Cd2Zn2TeSe3 [No. 5], Bi_Te defect by the study of a defect (r2SCAN+rVV10, along one configuration coordinate) => width of the defect's emission band at half its height, at 300 K 0.28 eV, defect's Huang-Rhys factor 14.1
(001)-oriented AgCuHgGeS4 surface [No. 82] by r2SCAN+rVV10 (remark: may be polar) => surface energy 1.08 J/m2